Calculated properties

## cubic BiNa2Rb [Fm-3m, #225], inversion: 0.31, field: 1.5
an eight-band model results
calculated band gap of the junction material: 0.31 eV